formula  case  method  calculated energy gap [eV]
GeBi2Te4  nanosheet, +1.6% uniaxial strain in its plane, at right angles to a shortest lattice vector, other dimensions held  PW91  1.0